First-principles data

[r2SCAN+rVV10//rev-vdW-DF2] decomposition of chemisorbed or physisorbed Ni(CH₂CHCH₂)₂ to surface-bound Ni(CH₂CHCH₂)(CH₂CHCH) and H on Ni/Si-terminated NiSi(111) (remark: the same calculation in rev-vdW-DF2 missed its lab check): activation barrier relative to the adsorbed reactant = 1.24 eV, transition-state energy referenced to the vapor-phase reactant = -2.32 eV
[hybrid DFT (HSE06)] wurtzite GaN with 33.3% La on the cation sublattice, stress-free, Ga₃₂La₁₆N₄₈ SQS supercell, one configuration (remark: not checked against measurements): thickness coupling coefficient kt² = 2.6 %
[one-shot HSE06 on r2SCAN+rVV10 orbitals and geometries] a free-standing (111) film of 5 cation layers cut from non-polar orthorhombic (Pbcn) HfO2, indexed on a 4.9 × 5.7 × 5.2 Å cell, at +3% biaxial strain, bare (remark: this method missed its lab check; the k-mesh can miss a band edge): ionisation potential from the bulk valence band maximum averaged over the two faces = 8.34 eV
[rev-vdW-DF2] cyclic C(CH₂CH₃)(O)CCCHCHCH adsorbed on the Mo(321) surface (remark: this method missed its lab check): ΔEf (vs. CH₄(g), H₂O(g), H₂(g)) = 5.08 eV